We ran DFT-r2SCAN on an O atom (bonded to 4 In; 3.21 Å from the defect) at an O vacancy holding two H (charge 0; as two H on metals; the missing O was bonded to 2 In, 1 Ga and 1 Zn; nearest metals Ga at 1.7 Å, Zn at 2.1 Å, In at 2.5 Å, In at 2.8 Å and Ga at 2.9 Å) in amorphous InGaZnO₄ with a low mass density of 5.53 g cm⁻³ (remark: not checked against measurements; a learned potential made the glass; with the core hole its sign may differ) and found that its initial-state O 1s binding-energy shift (relative to its element's mean in the defect-free film) is -0.13 eV and its initial-state O 1s binding-energy shift (relative to the same atom without the defect) is -0.06 eV.